Ba₂LiAgHfS₅ (space group P1̄, no. 2)
functional: r²SCAN
remark: doubtful: it includes the strain energy of another functional's geometry
formation energy: -1.80 eV/atom